First-principles data

- (101) surface of α-cristobalite SiO2 with 4.9 Q³ silanols per nm², reaction Ga-O-H* + InMe3 → Ga-O-InMe2* + CH4 (next cycle's ligand exchange; following O-H* + GaMe3 → O-GaMe2* + CH4 and then O-GaMe2* + H2O → O-GaMe(OH)* + CH4 and then O-GaMe(OH)* + H2O → O-Ga(OH)2* + CH4; the grafted Ga is bonded to one O and one OH of the surface), calculated in a cell of 1.63 square nanometers: r2SCAN+rVV10 (remark: the reference surface relaxed to a lower form; the starting fragment isn't quite the equation's) length of the new In-O bond in the product 2.26 Å